Task: estimate the r2SCAN result for GdV₂O₄ in I4₁/amd.
Answer: Λ at κ_cum/κL = 0.5 (r2SCAN phonon BTE, 300 K) 31.6 nm, proportion of heat-carrying phonon scattering due to four-phonon interactions in an r2SCAN BTE calculation at room temperature 8.2 % and r2SCAN gain in phonon thermal conductivity at room temperature with all elements monoisotopic 0.64 %

Task: estimate the r2SCAN+rVV10 result for NaMn₃Cl₈ in C2/m.
Answer: Λ at κ_cum/κL = 0.5 (r2SCAN phonon BTE, 300 K) 16.1 nm and proportion of heat-carrying phonon scattering due to four-phonon interactions in an r2SCAN BTE calculation at room temperature 10.7 %

Task: estimate the r2SCAN result for SrMn₄O₈ in C2/m.
Answer: Λ at κ_cum/κL = 0.5 (r2SCAN phonon BTE, 300 K) 24.2 nm and proportion of heat-carrying phonon scattering due to four-phonon interactions in an r2SCAN BTE calculation at room temperature 7.5 %

Q: What does r2SCAN give for Cu₃PTe₂S₂ in Pmn2₁?
A: The Λ at κ_cum/κL = 0.5 (r2SCAN phonon BTE, 300 K) is 42.6 nm and the proportion of heat-carrying phonon scattering due to four-phonon interactions in an r2SCAN BTE calculation at room temperature is 20.6 %.

Task: estimate the r2SCAN+rVV10 result for MnTi2S6 in P-3m1.
Answer: Λ at κ_cum/κL = 0.5 (r2SCAN phonon BTE, 300 K) 47.3 nm and proportion of heat-carrying phonon scattering due to four-phonon interactions in an r2SCAN BTE calculation at room temperature 8.2 %

Q: What does r2SCAN give for Cu₆MnTaS₈ in F4̄3m?
A: The Λ at κ_cum/κL = 0.5 (r2SCAN phonon BTE, 300 K) is 82.6 nm and the proportion of heat-carrying phonon scattering due to four-phonon interactions in an r2SCAN BTE calculation at room temperature is 17.3 %.

Q: What does r2SCAN give for La₃MnFeS₇ in P6₃?
A: The Λ at κ_cum/κL = 0.5 (r2SCAN phonon BTE, 300 K) is 46.2 nm and the proportion of heat-carrying phonon scattering due to four-phonon interactions in an r2SCAN BTE calculation at room temperature is 6.1 %.

Task: estimate the r2SCAN result for Cu2HgSnTeS3 in Cm.
Answer: Λ at κ_cum/κL = 0.5 (r2SCAN phonon BTE, 300 K) 54.9 nm and four-phonon contribution to the total scattering rate of heat-carrying phonons at room temperature (r2SCAN) 28.1 %

Task: estimate the r2SCAN result for Ag2FeSnTe4 in I-42m.
Answer: Λ at κ_cum/κL = 0.5 (r2SCAN phonon BTE, 300 K) 91.9 nm and proportion of heat-carrying phonon scattering due to four-phonon interactions in an r2SCAN BTE calculation at room temperature 24.4 %

Task: estimate the r2SCAN result for YCrO3 in Pnma.
Answer: Λ at κ_cum/κL = 0.5 (r2SCAN phonon BTE, 300 K) 64.4 nm and proportion of heat-carrying phonon scattering due to four-phonon interactions in an r2SCAN BTE calculation at room temperature 5.3 %

Q: What does r2SCAN give for Gd₃YO₆ in R3̄?
A: The Λ at κ_cum/κL = 0.5 (r2SCAN phonon BTE, 300 K) is 111.5 nm and the proportion of heat-carrying phonon scattering due to four-phonon interactions in an r2SCAN BTE calculation at room temperature is 2.6 %.

Q: What does r2SCAN give for Cs₄IrO₄ in C2/m?
A: The Λ at κ_cum/κL = 0.5 (r2SCAN phonon BTE, 300 K) is 8.5 nm and the proportion of heat-carrying phonon scattering due to four-phonon interactions in an r2SCAN BTE calculation at room temperature is 14.1 %.

Task: estimate the r2SCAN result for Y₂IrO₆ in P2₁/c.
Answer: Λ at κ_cum/κL = 0.5 (r2SCAN phonon BTE, 300 K) 34.1 nm and proportion of heat-carrying phonon scattering due to four-phonon interactions in an r2SCAN BTE calculation at room temperature 5.8 %

Task: estimate the r2SCAN result for Ag₂Pd₁₄Te₉ in I4/m.
Answer: Λ at κ_cum/κL = 0.5 (r2SCAN phonon BTE, 300 K) 16.0 nm and proportion of heat-carrying phonon scattering due to four-phonon interactions in an r2SCAN BTE calculation at room temperature 10.8 %

Q: What does r2SCAN give for monocalcium aluminate-II?
A: The Λ at κ_cum/κL = 0.5 (r2SCAN phonon BTE, 300 K) is 16.5 nm, the proportion of heat-carrying phonon scattering due to four-phonon interactions in an r2SCAN BTE calculation at room temperature is 10.1 % and the largest eigenvalue of κ_lat (r2SCAN, phonon BTE, T = 300 K) is 2.95 W m-1 K-1.

Task: estimate the r2SCAN result for Y₂PtSe in Cmcm.
Answer: Λ at κ_cum/κL = 0.5 (r2SCAN phonon BTE, 300 K) 14.2 nm and proportion of heat-carrying phonon scattering due to four-phonon interactions in an r2SCAN BTE calculation at room temperature 9.4 %

Q: What does r2SCAN give for Y₆MnSi₂S₁₄ in P3?
A: The Λ at κ_cum/κL = 0.5 (r2SCAN phonon BTE, 300 K) is 39.0 nm and the proportion of heat-carrying phonon scattering due to four-phonon interactions in an r2SCAN BTE calculation at room temperature is 5.7 %.

Q: What does r2SCAN give for forsterite (Mg2SiO4) in Pnma?
A: The Λ at κ_cum/κL = 0.5 (r2SCAN phonon BTE, 300 K) is 29.7 nm and the proportion of heat-carrying phonon scattering due to four-phonon interactions in an r2SCAN BTE calculation at room temperature is 4.0 %.

Q: What does r2SCAN give for ZnMnTi₂O₆ in R3?
A: The Λ at κ_cum/κL = 0.5 (r2SCAN phonon BTE, 300 K) is 37.6 nm and the proportion of heat-carrying phonon scattering due to four-phonon interactions in an r2SCAN BTE calculation at room temperature is 11.4 %.

Q: What does r2SCAN+rVV10 give for ErGeH in Cmcm?
A: The Λ at κ_cum/κL = 0.5 (r2SCAN phonon BTE, 300 K) is 27.6 nm and the proportion of heat-carrying phonon scattering due to four-phonon interactions in an r2SCAN BTE calculation at room temperature is 5.6 %.

Task: estimate the r2SCAN result for briartite (Cu₂FeGeS₄).
Answer: Λ at κ_cum/κL = 0.5 (r2SCAN phonon BTE, 300 K) 165.3 nm and proportion of heat-carrying phonon scattering due to four-phonon interactions in an r2SCAN BTE calculation at room temperature 14.2 %

Task: estimate the r2SCAN+rVV10 result for SnGeO₃ in R3̄.
Answer: Λ at κ_cum/κL = 0.5 (r2SCAN phonon BTE, 300 K) 206.8 nm, mean κ_lat at room temperature with no phonon–isotope scattering (r2SCAN phonon BTE) 21.53 W m-1 K-1 and proportion of heat-carrying phonon scattering due to four-phonon interactions in an r2SCAN BTE calculation at room temperature 2.7 %

Q: What does r2SCAN+rVV10 give for VSCl in C2/m?
A: The Λ at κ_cum/κL = 0.5 (r2SCAN phonon BTE, 300 K) is 38.2 nm, the proportion of heat-carrying phonon scattering due to four-phonon interactions in an r2SCAN BTE calculation at room temperature is 4.5 % and the isotope effect P = κ_pure/κ_nat − 1 on the lattice thermal conductivity at room temperature in vdW-corrected r2SCAN is 1.42 %.

Q: What does r2SCAN+rVV10 give for Bi₃InSe₆ in R3m?
A: The Λ at κ_cum/κL = 0.5 (r2SCAN phonon BTE, 300 K) is 15.1 nm, the mean κ_lat at room temperature with no phonon–isotope scattering (r2SCAN phonon BTE) is 1.01 W m-1 K-1, the proportion of heat-carrying phonon scattering due to four-phonon interactions in an r2SCAN BTE calculation at room temperature is 11.0 % and the largest eigenvalue of κ_lat (r2SCAN, phonon BTE, T = 300 K) is 1.30 W m-1 K-1.

Task: estimate the r2SCAN result for Y₆NiSi₂S₁₄ in P3.
Answer: Λ at κ_cum/κL = 0.5 (r2SCAN phonon BTE, 300 K) 41.0 nm and proportion of heat-carrying phonon scattering due to four-phonon interactions in an r2SCAN BTE calculation at room temperature 5.4 %

Task: estimate the r2SCAN result for kesterite CZTSe.
Answer: Λ at κ_cum/κL = 0.5 (r2SCAN phonon BTE, 300 K) 226.4 nm and proportion of heat-carrying phonon scattering due to four-phonon interactions in an r2SCAN BTE calculation at room temperature 16.9 %

Task: estimate the r2SCAN+rVV10 result for In₄SbAs₃ in P4̄3m.
Answer: Λ at κ_cum/κL = 0.5 (r2SCAN phonon BTE, 300 K) 252.0 nm and proportion of heat-carrying phonon scattering due to four-phonon interactions in an r2SCAN BTE calculation at room temperature 20.9 %

Task: estimate the r2SCAN result for TlMn2Se4 in P2/m.
Answer: Λ at κ_cum/κL = 0.5 (r2SCAN phonon BTE, 300 K) 3.8 nm and proportion of heat-carrying phonon scattering due to four-phonon interactions in an r2SCAN BTE calculation at room temperature 21.1 %

Task: estimate the r2SCAN result for SrGa12O19 in P63mc.
Answer: Λ at κ_cum/κL = 0.5 (r2SCAN phonon BTE, 300 K) 3.3 nm and proportion of heat-carrying phonon scattering due to four-phonon interactions in an r2SCAN BTE calculation at room temperature 10.2 %

Task: estimate the r2SCAN result for B-type gadolinia.
Answer: Λ at κ_cum/κL = 0.5 (r2SCAN phonon BTE, 300 K) 18.7 nm and proportion of heat-carrying phonon scattering due to four-phonon interactions in an r2SCAN BTE calculation at room temperature 16.7 %

Task: estimate the r2SCAN result for Gd₅Y₃O₁₂ in I2₁2₁2₁.
Answer: Λ at κ_cum/κL = 0.5 (r2SCAN phonon BTE, 300 K) 141.9 nm, proportion of heat-carrying phonon scattering due to four-phonon interactions in an r2SCAN BTE calculation at room temperature 2.1 % and r2SCAN gain in phonon thermal conductivity at room temperature with all elements monoisotopic 0.57 %

Q: What does r2SCAN+rVV10 give for tin sesquioxide in R3̄?
A: The Λ at κ_cum/κL = 0.5 (r2SCAN phonon BTE, 300 K) is 187.9 nm, the mean κ_lat at room temperature with no phonon–isotope scattering (r2SCAN phonon BTE) is 20.11 W m-1 K-1 and the proportion of heat-carrying phonon scattering due to four-phonon interactions in an r2SCAN BTE calculation at room temperature is 3.5 %.